crystal; space group; case; method; result; experiment
HfC; P63/mmc; -; PET-MAD-S 1.6 (machine-learned potential); volume 14.9 Å³ per atom; -
Ca2PbO4; Pbam; neutral Ca vacancy (VCa), 28 atoms per supercell; r2SCAN; "mean outward shift of the defect site's first shell of neighbours 0.167 Å; largest shift of a host atom 0.285 Å"; -
ThNi; -; (100)-oriented film, t ≈ 14 Å, outermost Th atoms replaced with Hf; LDA; density of states within about 0.2 eV of the Fermi level 1.026 states/eV per atom; -
GaP; -; (110)-oriented surface, film thickness 5.8 Å; HSE06@PBE; theoretical band gap 1.00 eV; bulk GaP (sphalerite, F-43m): band gap 2.24 eV (298 K)
Fe2CoNi2; I4mm; (110)-oriented surface, film thickness 6.9 Å; PBEsol; "mean distance to the nearest neighbour 2.412 Å; distance between the film's outermost nuclei 5.233 Å; shortest distance between two atoms 2.355 Å"; -
V2H; C2/m; Bi substituting for V, 1 in 24; BLYP; density of states within about 0.4 eV of the Fermi level 0.666 states/eV per atom; -
Cu4Zn; I4/m; (110)-oriented surface, film thickness 4.1 Å; PBE; density of states within about 0.2 eV of the Fermi level 0.328 states/eV per atom; -
L12 PdPt3; -; -; PBE; bulk modulus 230 GPa; -
zircon-type YVO4; -; neutral Y vacancy (Vac_Y), 36 atoms per supercell; PBEsol+U; "net spin moment of the cell 3 μB; largest spin moment on one atom 0.355 μB"; -
ordered Sn0.2Si0.8C; R3m; Ge incorporated on the Si sublattice (GeSi) (site 2 of 4), substitution level 1/12; HSE06; theoretical gap between filled and empty levels 1.755 eV; -
1T-HfS2; P-3m1; sheet, 2 layers; optB88-vdW; ionization potential 6.56 eV; -
ordered Hf0.4Zr0.6S2; -; P incorporated on the S sublattice (PS) (site 2 of 5) in a sheet, substitution level 1/20; PBE; work function 6.23 eV; -